First-principles data

- ordered InP0.4As0.6 (Imm2), (010) biaxial strain, ε∥ = +2%, ε⊥ = 0: GFN1-xTB (tight binding) energy difference ΔE with respect to the unstrained lattice 8.507 meV per atom, average in-plane normal stress (+ tensile, − compressive) 2.387 GPa
- SrCa2F6 (I4/mmm), +3% uniaxial strain along [100]: GGA-PBEsol energy difference ΔE with respect to the unstrained lattice 3.133 meV per atom, uniaxial stress σ (positive in tension) 2.588 GPa
- BiSb3Se4Te2, two-dimensional crystal, biaxially strained in plane by -0.8%: PET-MAD-S 1.6 (machine-learned potential) energy difference ΔE with respect to the unstrained lattice 0.872 meV per atom, average in-plane stress σ2D (+ tensile, − compressive) -0.595 N/m
- ordered Ba0.5Sr0.5TiO3 (Fm-3m), +1.12% shear deformation between [001] and [110]: SevenNet-l3i5+D3(BJ) (machine-learned potential) energy difference ΔE with respect to the unstrained lattice 0.528 meV per atom, shear stress 1.213 GPa
- GeBi2Sb2Te7 (P-3m1), +1.5% uniaxial strain along [11-20]: rev-vdW-DF2 energy difference ΔE with respect to the unstrained lattice 1.134 meV per atom, uniaxial stress σ (positive in tension) 0.780 GPa
- YIn4N5 (I4/m), (001) biaxial strain, ε∥ = +1.5%, ε⊥ = 0: GFN1-xTB (tight binding) energy difference ΔE with respect to the unstrained lattice 19.93 meV per atom, average in-plane normal stress (+ tensile, − compressive) 26.40 GPa
- WMoSi4 (C2/m), +2.25% biaxial strain in the (001) plane, other dimensions held: MACE-MPA-0 (machine-learned potential) energy difference ΔE with respect to the unstrained lattice 27.05 meV per atom, average in-plane normal stress (+ tensile, − compressive) 13.40 GPa
- ordered Ba0.5Sr0.5HfO3 (P4/mmm), +1% strain applied along the [001] axis: CHGNet 0.3.0+D3(BJ) (machine-learned potential) energy difference ΔE with respect to the unstrained lattice 1.126 meV per atom, uniaxial stress σ (positive in tension) 2.588 GPa